First-principles data

Ni_Co in tetragonal CoIn5 (I4/mcm, tetragonal) (1 in 4) was studied in DFT-HSE06, where its substitution energy equals -1.12 eV. Within DFT (LDA), an atomically thin sheet of trigonal Sn4TeS7 (P3m1, trigonal) (1 layer) (remark: doubtful) is found to have an electron affinity of 5.64 eV. Va_P^{×} (site 5 of 5) in monoclinic In4Ga2P5As (Pm, monoclinic) (24-atom cell, from the pure elements) was studied in SevenNet-0 (machine-learned potential), where its formation energy equals 1.51 eV. The (010) surface of orthorhombic TiPtGe2 (Pmc2_1, orthorhombic) (12.9 Å film) was studied in DFT-PBEsol, where its density of states within about 0.2 eV of the Fermi level equals 0.727 states/eV per atom. La4PdSeSO (P-1) was studied in mBEEF, where its density of states within about 0.4 eV of the Fermi level equals 0.597 states/eV per atom. Na3Ba2SrAsSb2 (Amm2) was studied in MS0, where its mean electron effective mass equals 0.30 m_e. Va_Y^{×} (next to 8 Mg and 6 Y) in tetragonal Mg2Y3Sc (P4/mmm, tetragonal) (54-atom cell) was studied in HSEsol, where its density of states within about 0.4 eV of the Fermi level equals 1.009 states/eV per atom. Within rVV10, Al_Ni in hexagonal Ni2PTe2 (P6_3/mmc, hexagonal) (1 in 12) is found to have a density of states within about 0.4 eV of the Fermi level of 0.583 states/eV per atom.